Computed values

We ran HSE06 on Tl2TaSCl5 (space group I4mm) and found that its calculated lowest direct band-gap energy E_dir is 3.475 eV and its hole conductivity effective mass (directional harmonic mean) is 0.853 m0.
We ran PBEsol on TmCuGe (space group No. 186) and found that its average volume per atom is 18.3 Å³ per atom.
When V2GaO6 (space group No. 12) is calculated with HSE06, the largest single-site spin moment (m_max) is 0.565 μ_B.
We ran LDA on TiZr2C2 (space group No. 71) (biaxially strained by +3% in the (001) plane, cell otherwise fixed) and found that its DOS within ~0.2 eV of EF is 0.529 states/eV per atom.
When Ti4GaC2O (space group P-6m2) is calculated with OFR2, the average volume per atom is 11.6 Å³ per atom.
When B5P2AsSb2 (space group P1) (P1 order with 56% unlike pairs) is calculated with MACE-MPA-0 (machine-learned potential), the bulk modulus B0 is 139 GPa.
When Ag4CuCl5 (space group R3m) (+1.6% biaxial strain in the (0001) plane) is calculated with HSE06, the strain perpendicular to the (0001) plane is -1.798 %.
We ran LDA on Sn4Ge2Se3Te3 (space group P2/m) (+0.5% biaxial strain in the (001) plane) and found that its strain energy Es is 0.364 meV per atom and its avg. in-plane stress (+ = tension) is 0.437 GPa.
When PNO (space group Cc) is calculated with GLLB-SC, the hole conductivity effective mass (directional harmonic mean) is 1.556 m0.
We ran r²SCAN+D3(BJ) on F (space group No. 87) (P = 2 GPa) and found that its average volume per atom is 12.6 Å³ per atom.
When TiSi (space group P4/mmm) is calculated with SG4 (remark: doubtful), the Fermi velocity averaged over the Fermi surface is 4.935 10⁵ m/s.
We ran PBEsol on ordered Hg0.75Zn0.25S0.5Te0.5 (space group No. 156) and found that its bulk modulus B0 is 51 GPa.
We ran HSE06 on Li2MoTe4 (space group No. 121) (P = 4 GPa) and found that its calculated Eg is 0.18 eV.
We ran MACE-MPA-0 (machine-learned potential) on EuFCl (space group No. 129) (+2% uniaxial deformation along [001], cell otherwise fixed) and found that its strain energy Es is 1.958 meV per atom and its tension-positive uniaxial stress is 1.442 GPa.
When LuNiGa5 (space group P4/mmm) is calculated with mBEEF, the heat of formation is -0.51 eV atom⁻¹.
When ordered CaZr0.5Ti0.5O3 (space group No. 123) is calculated with PBEsol, the average volume per atom is 12.6 Å³ per atom.